Calculations on K2Zn3Sn2Sb6 (space group I-43m) with DFT-HSE06 yield a calculated E<sub>g</sub> of 0.88 eV.